1. LaYO2(O2) [Cm]: HSE06 lattice thermal conductivity (LTC) along the highest-LTC direction, HSE06-BTE, 300 K 8.25 W m-1 K-1, Δκ<sub>L</sub>/κ<sub>L</sub> from natural to isotopically pure composition (HSE06, 300 K) 0.03 %
2. Zn<sub>3</sub>BeS<sub>4</sub> [I-42m]: HSE06 lattice thermal conductivity (LTC) along the highest-LTC direction, HSE06-BTE, 300 K 19.73 W m-1 K-1
3. ZrGe2O6 [P42/mnm], temperature: 300: HSE06 lattice thermal conductivity (LTC) along the highest-LTC direction, HSE06-BTE, 300 K 12.42 W m-1 K-1, average isotopically pure lattice thermal conductivity at 300 K (BTE, HSE06) 11.16 W m-1 K-1, τ<sub>4ph</sub>⁻¹/τ<sub>tot</sub>⁻¹ for heat-carrying phonons at T = 300 K (HSE06, Boltzmann equation) 3.3 %, phonon mean free path at 50% cumulative lattice thermal conductivity at 300 K (BTE, HSE06) 18.2 nm, BTE-calculated a-axis lattice thermal conductivity κ<sub>L</sub> at T = 300 K at the HSE06 level 10.20 W m-1 K-1, lattice contribution to the thermal conductivity along b at 300 K (Boltzmann transport, HSE06 hybrid functional) 10.20 W m-1 K-1
4. Ag<sub>2</sub>In<sub>2</sub>SeS<sub>3</sub> [C2], temperature: 300: HSE06 lattice thermal conductivity (LTC) along the highest-LTC direction, HSE06-BTE, 300 K 1.76 W m-1 K-1, average isotopically pure lattice thermal conductivity at 300 K (BTE, HSE06) 1.52 W m-1 K-1, τ<sub>4ph</sub>⁻¹/τ<sub>tot</sub>⁻¹ for heat-carrying phonons at T = 300 K (HSE06, Boltzmann equation) 25.9 %, phonon mean free path at 50% cumulative lattice thermal conductivity at 300 K (BTE, HSE06) 72.3 nm, BTE-calculated a-axis lattice thermal conductivity κ<sub>L</sub> at T = 300 K at the HSE06 level 1.52 W m-1 K-1, lattice contribution to the thermal conductivity along b at 300 K (Boltzmann transport, HSE06 hybrid functional) 1.31 W m-1 K-1
5. In<sub>2</sub>GaP<sub>3</sub> [I-4m2]: HSE06 lattice thermal conductivity (LTC) along the highest-LTC direction, HSE06-BTE, 300 K 52.11 W m-1 K-1
6. AgHg2AlS4 [I-42m], temperature: 300: HSE06 lattice thermal conductivity (LTC) along the highest-LTC direction, HSE06-BTE, 300 K 0.90 W m-1 K-1, average isotopically pure lattice thermal conductivity at 300 K (BTE, HSE06) 0.85 W m-1 K-1, τ<sub>4ph</sub>⁻¹/τ<sub>tot</sub>⁻¹ for heat-carrying phonons at T = 300 K (HSE06, Boltzmann equation) 34.9 %, phonon mean free path at 50% cumulative lattice thermal conductivity at 300 K (BTE, HSE06) 55.6 nm, BTE-calculated a-axis lattice thermal conductivity κ<sub>L</sub> at T = 300 K at the HSE06 level 0.90 W m-1 K-1, lattice contribution to the thermal conductivity along b at 300 K (Boltzmann transport, HSE06 hybrid functional) 0.90 W m-1 K-1
7. Cu<sub>2</sub>Mg(PO<sub>4</sub>)<sub>2</sub> [P-1], temperature: 300: HSE06 (remark: without scattering by spins) lattice thermal conductivity (LTC) along the highest-LTC direction, HSE06-BTE, 300 K 4.02 W m-1 K-1, average isotopically pure lattice thermal conductivity at 300 K (BTE, HSE06) 2.75 W m-1 K-1, BTE-calculated a-axis lattice thermal conductivity κ<sub>L</sub> at T = 300 K at the HSE06 level 3.49 W m-1 K-1, lattice contribution to the thermal conductivity along b at 300 K (Boltzmann transport, HSE06 hybrid functional) 2.59 W m-1 K-1, c-axis κ<sub>l</sub> at T = 300 K obtained by solving the BTE at the HSE06 level 2.76 W m-1 K-1
8. Li<sub>2</sub>CaGeO<sub>4</sub> [I-42m]: HSE06 lattice thermal conductivity (LTC) along the highest-LTC direction, HSE06-BTE, 300 K 7.19 W m-1 K-1
9. CuV<sub>2</sub>O<sub>6</sub> [P-1], temperature: 300: HSE06 (remark: without scattering by spins) lattice thermal conductivity (LTC) along the highest-LTC direction, HSE06-BTE, 300 K 6.51 W m-1 K-1, average isotopically pure lattice thermal conductivity at 300 K (BTE, HSE06) 4.48 W m-1 K-1, BTE-calculated a-axis lattice thermal conductivity κ<sub>L</sub> at T = 300 K at the HSE06 level 6.12 W m-1 K-1, lattice contribution to the thermal conductivity along b at 300 K (Boltzmann transport, HSE06 hybrid functional) 4.30 W m-1 K-1, c-axis κ<sub>l</sub> at T = 300 K obtained by solving the BTE at the HSE06 level 3.85 W m-1 K-1
10. Cu<sub>2</sub>InAlSe<sub>2</sub>S<sub>2</sub> [P1]: HSE06 lattice thermal conductivity (LTC) along the highest-LTC direction, HSE06-BTE, 300 K 5.78 W m-1 K-1
11. CuInSeS [Cc], temperature: 300: HSE06 lattice thermal conductivity (LTC) along the highest-LTC direction, HSE06-BTE, 300 K 6.75 W m-1 K-1, average isotopically pure lattice thermal conductivity at 300 K (BTE, HSE06) 6.05 W m-1 K-1, τ<sub>4ph</sub>⁻¹/τ<sub>tot</sub>⁻¹ for heat-carrying phonons at T = 300 K (HSE06, Boltzmann equation) 17.2 %, phonon mean free path at 50% cumulative lattice thermal conductivity at 300 K (BTE, HSE06) 255.8 nm, BTE-calculated a-axis lattice thermal conductivity κ<sub>L</sub> at T = 300 K at the HSE06 level 5.78 W m-1 K-1, lattice contribution to the thermal conductivity along b at 300 K (Boltzmann transport, HSE06 hybrid functional) 5.59 W m-1 K-1
12. Sr<sub>2</sub>GeO<sub>4</sub> [P-3m1]: HSE06 lattice thermal conductivity (LTC) along the highest-LTC direction, HSE06-BTE, 300 K 3.02 W m-1 K-1